DFT results

Task: estimate the r²SCAN result for an O atom (bonded to 1 In and 3 Zn; 3.53 Å from the defect) at an O vacancy (charge 0; the missing O was bonded to 2 In and 2 Zn; nearest metals In at 1.8 Å, In at 2.2 Å, Zn at 2.5 Å and Zn at 2.6 Å) in underdense amorphous InGaZnO4 of density 5.24 g/cm³ (remark: not checked against measurements; a learned potential made the glass; with the core hole its sign may differ).
Answer: initial-state O 1s core-level shift (CLS) from the mean O binding energy in the defect-free film 0.74 eV and initial-state chemical shift of the O 1s XPS binding energy from the same atom's defect-free value -0.05 eV